According to PET-OMAD-S (machine-learned potential), rhombohedral ScInN2 (space group R-3m) (+1.2% biaxial strain in the (0001) plane) (remark: without LO-TO splitting) has a highest-frequency Γ mode without LO–TO splitting of 556 cm⁻¹. According to PBE, rhombohedral KBiO2 (space group R-3m) (at 5 GPa) (remark: without LO-TO splitting) has a highest-frequency Γ mode without LO–TO splitting of 411 cm⁻¹.